Calculated properties

B$_4$NbTi$_2$ in Immm, neutral V$_{Nb}$ defect, 35-atom supercell by HSE06 → near-Fermi-level density of states (DOS, window half-width ≈ 0.4 eV) 0.268 states/eV per atom
Rh6MnNb in P4/mmm, neutral Rh vacancy (V_Rh) (site 2 of 2), supercell of 32 atoms by r2SCAN → near-Fermi-level density of states (DOS, window half-width ≈ 0.4 eV) 0.905 states/eV per atom, spin polarization ratio near the Fermi energy 9.59 %, total magnetic moment per cell 15.29 Bohr magnetons, highest spin magnetic moment among all atomic sites 4.021 Bohr magnetons
CaMg3Zn8 in Cm by v2-sregTM → near-Fermi-level density of states (DOS, window half-width ≈ 0.4 eV) 0.304 states/eV per atom
AuCuIn$_4$ in I422 by HSE06 → near-Fermi-level density of states (DOS, window half-width ≈ 0.4 eV) 0.300 states/eV per atom
NiPt$_9$Si$_5$ in I-4m2 by r2SCAN → near-Fermi-level density of states (DOS, window half-width ≈ 0.4 eV) 0.304 states/eV per atom
AuIr$_3$Y$_4$ in P4/mmm, Ta$_{Y}$ defect (13-fold site), 25% Ta substitution by OFR2 → near-Fermi-level density of states (DOS, window half-width ≈ 0.4 eV) 0.616 states/eV per atom
Co$_2$FeMn in P4/mmm, Ni$_{Fe}$ defect, 25% Ni substitution by PBEsol → near-Fermi-level density of states (DOS, window half-width ≈ 0.4 eV) 0.914 states/eV per atom, spin polarization ratio near the Fermi energy 9.02 %, total magnetic moment per cell 32.48 Bohr magnetons, highest spin magnetic moment among all atomic sites 2.793 Bohr magnetons
AlFeGe in P4$_2$/mmc by TM → near-Fermi-level density of states (DOS, window half-width ≈ 0.4 eV) 0.670 states/eV per atom
Br$_5$ClCs$_2$W in I4mm, Na$_{Cs}$ defect, 1 out of 8 by r2SCAN+SOC → near-Fermi-level density of states (DOS, window half-width ≈ 0.4 eV) 0.672 states/eV per atom
Se$_4$Ti$_5$ in I4/m, Zr$_{Ti}$ defect (7-fold site), 1 out of 15 by r2SCAN → near-Fermi-level density of states (DOS, window half-width ≈ 0.4 eV) 0.741 states/eV per atom
AsB$_3$NP in Cm, neutral B$_{As}$ defect, 24-atom supercell by WC → near-Fermi-level density of states (DOS, window half-width ≈ 0.4 eV) 0.100 states/eV per atom
ordered In$_2$S$_{0.5}$SeTe$_{1.5}$ in Cm, Br$_{Te}$ defect (site 1 of 3), 1 out of 9 by r2SCAN+D3(BJ) → near-Fermi-level density of states (DOS, window half-width ≈ 0.4 eV) 0.117 states/eV per atom